Computed values

DFT-r2SCAN predicts that KNaZr2O6 in Cm has a ΔEf of -2.71 eV per atom.

DFT-HSE06 predicts that Na2CdZn3AlGaO8 in P1 has a ΔEf of -1.84 eV per atom.

DFT-PBEsol predicts that ScV2Ga4 in I4/mmm has a ΔEf of -0.47 eV per atom.

PBEsol+D3(BJ) predicts that Li2AlH5 in P4/mmm has a ΔEf of -0.12 eV per atom.

optB86b-vdW gives HfZrZnAg in P4mm a ΔEf of -0.13 eV per atom.

DFT-PBEsol predicts that CdZnIn4O8 in F-43m has a ΔEf of -1.52 eV per atom.

SevenNet-0+D3(BJ) (machine-learned potential) predicts that AuSbS2 in Pnma has a ΔEf of -0.19 eV per atom.

r²SCAN+SOC gives AuZn2Ga in R3m a ΔEf of -0.08 eV per atom.

PET-OMat-S (machine-learned potential) predicts that ZnCu2 in Fd-3m has a ΔEf of 0.03 eV per atom.

rev-vdW-DF2 gives Cu2AuIn in P4/mmm a ΔEf of -0.04 eV per atom.

rVV10 gives Bi2P2Te4I3Br in Cm a ΔEf of -0.33 eV per atom.

TM gives HfZrCu in I4mm (remark: doubtful: it includes the strain energy of another functional's geometry) a ΔEf of -0.13 eV per atom.

SCAN+rVV10 gives SrCaSe4 in P2/c a ΔEf of -1.47 eV per atom.

DFT (LDA) gives ZnHfN2 in I4_1/amd a ΔEf of -1.48 eV per atom.

PET-OMAD-S (machine-learned potential) predicts that CaMgSi (calcium magnesium silicide) in P6_3mc has a ΔEf of -0.40 eV per atom.

DFT-PBEsol gives Y4ZnAl in P4/mmm a ΔEf of -0.24 eV per atom.

OFR2 predicts that SrCa3Cu2 in P4mm has a ΔEf of 0.03 eV per atom.

MACE-MPA-0 (machine-learned potential) predicts that Pb2CdS3 in Immm has a ΔEf of -0.51 eV per atom.

DFT (LDA) predicts that TlTaF6 in R-3 has a ΔEf of -3.05 eV per atom.

PET-OMAD-S (machine-learned potential) gives Au3TaTe4 in P-43m a ΔEf of -0.13 eV per atom.

SG4 gives TaTiN2 in P321 a ΔEf of -1.42 eV per atom.

SevenNet-0 (machine-learned potential) gives YScPdCu in F-43m a ΔEf of -0.57 eV per atom.

LAK predicts that TiCoCuAl in Pmmm (remark: doubtful: it includes the strain energy of another functional's geometry) has a ΔEf of -0.19 eV per atom.

DFT-r2SCAN predicts that InAl2Sn in Fm-3m has a ΔEf of 0.29 eV per atom.

DFT-r2SCAN gives AuGeSb in P3m1 a ΔEf of 0.11 eV per atom.

DFT-r2SCAN gives Zr2AgAl in Pmm2 a ΔEf of -0.24 eV per atom.

DFT (LDA) gives Au2CdSiS3Te in Cm (remark: doubtful: it includes the strain energy of another functional's geometry) a ΔEf of -0.25 eV per atom.

DFT-r2SCAN predicts that ScZrGa in I4mm has a ΔEf of -0.43 eV per atom.

DFT-PBEsol gives MoCu2 in P6/mmm a ΔEf of 0.24 eV per atom.

r²SCAN+D3(BJ) predicts that HfAs2O6F2 in P-3m1 has a ΔEf of -2.23 eV per atom.

DFT-r2SCAN gives HfTiN2S in I4mm a ΔEf of -1.66 eV per atom.

mBEEF gives Hf2ZnN in Cmcm (remark: doubtful: it includes the strain energy of another functional's geometry) a ΔEf of -1.05 eV per atom.